DFT results

gas-phase ligand exchange Sc(Me-amd)Cp2 + AlCl3 → ScCp2Cl + Al(Me-amd)Cl2, Me-amd: N,N'-dimethylacetamidinate / ωB97X-D3(BJ) / Sc-N distance (reacting bond in the first reactant) 2.18 Å / Sc-N Mayer bond order (reacting bond in the first reactant) 1.16 / Hirshfeld charge on the Sc in the first reactant 0.42 e / Al-Cl distance (reacting bond in the second reactant) 2.07 Å / Al-Cl Mayer bond order (reacting bond in the second reactant) 1.27 / Hirshfeld charge on the Al in the second reactant 0.54 e